dehydrated amorphous SiO2 with strained, exposed Si sites and 1.4 free OH/nm², Mg atom (bonded to 6 C, and to O of the surface) of intact adsorbed MgCp2, coverage 0.69 per nm² by r2SCAN+rVV10 (remark: one small patch, and a learned potential made the glass; the surface is metastable, as it has a lower form; partly dissociated, with a bond stretched by over 18%; at best metastable, as a reacted form is lower) → d_min(Mg–C) 2.33 Å, max. Mg-C bond distance 2.34 Å, r(Mg_ads–O_surf) 1.97 Å, height h above the top non-H atom of the adsorbate-free slab 1.4 Å